When a vacancy of Be in wurtzite BeO in P63mc (net spin 2 μB at charge 0 and 1 μB at charge -1) is calculated with HSE06, the ΔQ in the one-dimensional configuration coordinate diagram (0/-1) is 0.90 amu^½ Å and the ΔR_max between charge states 0 and -1 is 0.16 Å. When an O atom (bonded to 3 Ga; 3.05 Å from the defect) at an O vacancy (charge 0; the missing O was bonded to 3 Ga; nearest metals Ga at 1.4 Å, Ga at 1.5 Å, Ga at 2.8 Å, Ga at 3.2 Å and Ga at 3.3 Å) in amorphous Ga₂O₃ is calculated with LAK on r2SCAN geometries (remark: such values missed their lab check; a learned potential made the glass), the electric quadrupole coupling constant C_Q of the O-17 nucleus is 5.72 MHz. When the gas-phase ligand exchange Rh(C2H4)2(acac) + GeH4 → RhH(C2H4)2 + GeH3OC(CH3)(CHC(CH3)(O)) (acac: acetylacetonate) is calculated with PW6B95-D3(BJ)//ωB97X-D3(BJ) (remark: not checked against measurements; a far lower saddle may exist), the enthalpy of the singlet transition state for step 1 of 2 relative to the separated reactants at 298 K is 39.0 kJ mol⁻¹. When a Zn atom (bonded to 4 O; 3.50 Å from the defect) at interstitial H (charge +1; as a hydroxyl; nearest metals Zn at 2.3 Å, Zn at 2.5 Å, Zn at 2.5 Å, Zn at 2.6 Å and Zn at 2.7 Å) in amorphous ternary oxide containing gallium and zinc in a mole ratio of 1 to 5 is calculated with LAK on r2SCAN geometries (remark: such values missed their lab check; a learned potential made the glass), the ⁶⁷Zn quadrupolar coupling constant C_Q is -21.6 MHz. We ran PBEsol ΔSCF on r2SCAN+rVV10 geometries on an N atom (in C8H25N4Ti; bonded to H, 2 C and Ti; donating an H bond to O) of reacted Ti(NMe2)4 (turned into C8H25N4Ti (with H from the slab, on O)) on OH- and NH-covered beta-phase Si₃N₄(0001) (6.0 and 6.0 per nm², respectively) (surface coverage 0.67 nm⁻²) (remark: not checked against measurements; the surface is metastable, as it has a lower form; other products may be lower) and found that its N 1s core-level shift (CLS) referenced to N bonded to 2 C and Ti in a free Ti(NMe2)4 molecule is 2.64 eV. When a surface Co atom (bonded to 9 Co, and to C of the adsorbate; 0.4 Å above the adsorbate-free surface's top heavy atom) beside intact adsorbed 1,3-dimethylimidazol-2-ylidene on bare Co(0001) (coverage 1.19 per nm²) is calculated with PBEsol ΔSCF on r2SCAN+rVV10 geometries (remark: its lab check passed, but had no case like this; its calibration, in a metal, may not carry over; about the mean of a spin-split line), the Co 2p3/2 binding energy (referenced to the Fermi level, calibrated to one measured line) is 778.31 eV. When a magnesium–fluorine defect pair (Mg(Si)–F(C)) in 4H-SiC (4H polytype, charge 0, spin 1/2, on the hexagonal site of C and the quasi-cubic site of Si, about C1 symmetry, nucleus: Si with 4 C at 1.86 to 1.89 Å, 2.93 Å from the atom with the most spin) is calculated with DD-PBE0 on HSE06 geometries (remark: this charge is never the stable one), the Voronoi spin population of the atom is 0.019 electrons. We ran PBEsol on the band of the skeletal bend at CH bonded to two C and Hf (mixed with the skeletal bend at Hf bonded to 11 C and O; the highest in wavenumber of 3 such; 2 modes per cell) at the reacting site after the step O-H* + Hf(MeCp)2Me(OMe) → O-Hf(MeCp)2Me* + MeOH on (101) surface of α-cristobalite SiO₂ with 4.9 Q³ silanols/nm² (computational cell 1.6 nm² in area) (remark: not checked against measurements; the product may have lower forms) and found that its integrated IR absorption intensity per cell, polarised along the surface normal is 0.8 km/mol. We ran HSE06 on a silicon–gallium defect pair (Si(Zr)–Ga(Zr)) in monoclinic ZrO₂ (charge 0, spin 1/2, about C1 symmetry, nucleus: O with 1 Si at 1.66 Å and 2 Zr at 2.22 to 2.80 Å, 2.13 Å from the atom with the most spin) (remark: a lower, rearranged state exists) and found that its spin-up minus spin-down p occupation in the atom's PAW sphere is 0.324 electrons. When a surface Hf atom (bonded to 6 O, and to N of the adsorbate; 1.1 Å below the adsorbate-free surface's top heavy atom) beside intact adsorbed HNMe2 on bare m-HfO₂(-111) surface (surface coverage 0.76 nm⁻²) is calculated with PBEsol ΔSCF on r2SCAN+rVV10 geometries (remark: its lab check passed, but had no case like this; its calibration, in a metal, may not carry over; less sure for a transition metal in a compound), the Hf 4f7/2 BE (vs. E_vac of the adsorbate-free surface, one-point calibration to experiment) is 21.40 eV. When the decomposition of SiH₃CH₃* to SiH₂CH₃* + H* over silicon-terminated tetragonal MoSi₂(112) with preadsorbed fluorine (16.9 atoms/nm²) (slab area 1.24 × 10⁻¹⁴ cm² per cell) is calculated with harmonic transition-state theory on RPBE//rev-vdW-DF2 (remark: the surface itself rearranges; the layer has a lower arrangement that the search missed; the layer rearranges into a higher form than its reference, and a lower one may exist; may include a further rebuilding of the surface; only an estimate, as no saddle converged; the reactant is unbound in this method, so this means little), the log10 of the forward rate coefficient in s⁻¹ at 200 °C is -10.6, the log10 of the forward rate coefficient in s⁻¹ at 300 °C is -6.9 and the log10 of the forward rate coefficient in s⁻¹ at 400 °C is -4.2. We ran HSE06 on r2SCAN+rVV10 geometries on Al-V co-doped Pbcn HfO₂ (9.38 cat.% Al, 9.38 cat.% V) (cell and ions relaxed to zero stress, single Hf₂₆Al₃V₃O₆₄ SQS cell) (remark: not checked against measurements) and found that its energy above the polar orthorhombic phase (Pca2_1) is -55.8 meV per formula unit. We ran ωB97M-V//ωB97X-D3(BJ) on the product complex of the gas-phase ligand exchange Ru(Me-amd)2(CO)2 + AlCl3 → Ru(Me-amd)Cl(CO)2 + Al(Me-amd)Cl2 (singlet; Me-amd: N,N'-dimethylacetamidinate) (remark: not checked against measurements) and found that its enthalpy relative to the separated reactants at 298 K is -220.2 kJ mol⁻¹. We ran PBEsol ΔSCF on r2SCAN+rVV10 geometries on a C atom (in C2H5Zn; bonded to 2 H, C and Zn) of the adsorbed product of the step ZnEt2 → ZnEt* + Et* on bare InP(110) (coverage 0.68 per nm²) (remark: not checked against measurements; the product may have lower forms) and found that its C 1s binding energy shift referenced to C bonded to 2 H, C and Zn in gaseous diethylzinc is -0.71 eV. When a tungsten atom occupying an indium lattice site in wurtzite InN in P6₃mc (net charge +3 e) is calculated with r2SCAN, the W self-force constant along the softest principal axis is 42.9 eV/Å², the intermediate principal value of the onsite force-constant tensor Φii of the tungsten atom is 43.8 eV/Å² and the largest eigenvalue of the on-site force-constant matrix of W is 43.8 eV/Å². We ran LAK on r2SCAN geometries on an O atom (bonded to 3 In; 2.65 Å from the defect) at an O vacancy with one H 2.7 Å away (charge -1; as H on metal; the missing O was bonded to 4 In; the metals nearest to the vacant site are In at 1.9 Å, In at 2.3 Å, In at 2.6 Å, In at 2.7 Å and In at 2.8 Å) in amorphous In-Ga-Zn oxide (In:Ga:Zn = 3:1:1) (remark: such values missed their lab check; a learned potential made the glass; it may ionize in a larger cell; metals trap two of the electrons, and in HSE06 such forms are almost never as stable as charge +1) and found that its electric quadrupole coupling constant C_Q of the O-17 nucleus is -5.36 MHz. We ran HISS + one-dimensional multiphonon theory with HSE06 coupling on a vacancy–magnesium defect pair (Va(O)–Mg(Hf)) in HfZrO₄ in Pc (O site, 2 Hf + 1 Zr neighbours at a mean 2.11 Å, net moment 1 μB at charge -1 and 0 μB at charge -2, metastable form at charge -2) (remark: such values missed their lab check badly, and real capture can be far faster) and found that its direct multiphonon electron capture cross-section at room temperature, charge state -1 is 3.1e-16 cm². When the reaction Ti(cyclo[CCHCHCHCH])(CH3)2(Cp)* → Ti(CH3)2(Cp)* + cyclo[CCHCHCHCH]* on Si/Ti-terminated C54-TiSi2(131) (axes a < b < c) is calculated with rev-vdW-DF2 (remark: this method puts whole depositions too far uphill; an adsorbate's ring lies on the surface, and has nearly left its metal), the ΔE_rxn (species adsorbed separately) is -2.05 eV. When an adlayer of CO on the Al-terminated (110) surface of D0₂₃-type ZrAl₃ (slab area 1.47 × 10⁻¹⁴ cm² per cell) is calculated with RPBE//rev-vdW-DF2 (remark: not checked against measurements), the coverage-averaged adsorption energy at 12.2/nm², per adsorbate, negative when stable is -0.21 eV. We ran r2SCAN on interstitial iridium in Ta in Im-3m and found that its Ir Bader charge is -1.99 e, its local magnetic moment on Ir is 0 μ_B, its relaxation volume is 24.2 Å³ and its minimum Ir-Ta distance is 2.35 Å. We ran LAK on r2SCAN geometries on an In atom (bonded to 6 O; 4.00 Å from the defect) at an O vacancy with one H 3.3 Å away (charge -1; as H on metal; the missing O was bonded to 2 Ga and 1 Zn; the metals nearest to the vacant site are Ga at 1.6 Å, In at 2.0 Å, Ga at 2.2 Å, Zn at 3.3 Å and In at 3.7 Å) in non-crystalline In–Ga–Zn oxide with [In]:[Ga]:[Zn] = 10:1:1 (remark: such values missed their lab check, which had only other elements; a learned potential made the glass; it may ionize in a larger cell; metals trap two of the electrons, and in HSE06 such forms are almost never as stable as charge +1; includes a lasting rearrangement of the glass) and found that its C_Q (e²qQ/h) of ¹¹⁵In is -107 MHz. When an oxygen–boron defect pair (O(N)–B(Al)) in 2H-AlN (charge 0, spin 1/2, about Cs symmetry, nucleus: Al with 4 N at 1.88 to 1.94 Å, 3.25 Å from the atom with the most spin) is calculated with HSE06, the e²qQ/h of ²⁷Al is -2.38 MHz, the η is 0.70, the Voronoi spin population of the atom is 0.021 electrons, the s-projected spin magnetization within the atom's PAW sphere is 0.008 electrons, the spin-up minus spin-down p occupation in the atom's PAW sphere is 0.008 electrons and the d-orbital spin population in the atom's PAW sphere is 0.001 electrons. When a Zn atom (bonded to 4 O; 3.29 Å from the defect) at an O vacancy holding two H (charge +2; as one H on metal and a hydroxyl; the missing O was bonded to 2 In and 2 Zn; nearest metals Zn at 1.8 Å, In at 2.4 Å, In at 2.4 Å, Zn at 2.8 Å and Zn at 3.6 Å) in amorphous ternary oxide containing indium and zinc in a mole ratio of 1 to 5 is calculated with LAK on r2SCAN geometries (remark: such values missed their lab check; a learned potential made the glass), the ⁶⁷Zn quadrupolar coupling constant C_Q is -19.4 MHz. We ran PBEsol ΔSCF on r2SCAN+rVV10 geometries on a C atom (bonded to 3 H and N; C-N 1.47 Å; one of 7 alike) of intact adsorbed Mo(NMe2)4 on clean Mo(110) (surface coverage 0.89 nm⁻²) (remark: not checked against measurements; partly dissociated, with a bond stretched by over 18%) and found that its core-level C 1s binding-energy shift (relative to C bonded to 3 H and N in gaseous Mo(NMe2)4, after adding the adsorbate-free surface's work function) is -0.53 eV.